Computed values

Compound & Symmetry & Functional & E$_{form}$ [eV per atom] \\
\hline
IrCo8 & I4/mmm & SevenNet-0 (machine-learned potential) & 0.01 \\